- cubic Ru [Fm3̄m], constant hydrostatic P = −2 GPa, tension ∥ [100], other σij relaxed, σ and ε referenced to the state under P alone: r²SCAN deformation enthalpy at 1% elongation 1.4 meV per atom, deformation enthalpy at 2.5% elongation 8.4 meV per atom, deformation enthalpy at 5% elongation 33.3 meV per atom
- cubic InAs [F4̄3m], sheared along [112̄] on the (111) plane with hydrostatic pressure held at 8 GPa, remaining stresses relaxed, stress and strain referenced to the hydrostatically compressed crystal: r²SCAN ΔH_strain at 21% shear strain 50.7 meV per atom, ΔH_strain at 24.5% shear strain 64.4 meV per atom, ΔH_strain at 26.2% shear strain 71.4 meV per atom, ΔH_strain at 28% shear strain 78.3 meV per atom, ΔH_strain at 31.5% shear strain 92.1 meV per atom
- hexagonal ZnO [P6₃mc], wurtzite, [21̄1̄0] tension at a fixed hydrostatic pressure of 8 GPa, other stress components relaxed, stress and strain relative to the hydrostatic state: r²SCAN deformation enthalpy at 13.1% elongation 48.2 meV per atom, deformation enthalpy at 13.8% elongation 52.0 meV per atom, deformation enthalpy at 15% elongation 59.6 meV per atom, deformation enthalpy at 17.5% elongation 72.8 meV per atom